Calculated properties

Calculations on CsTlSnF$_6$ (P3m1) with AM05 yield a computed band-gap energy of 4.67 eV.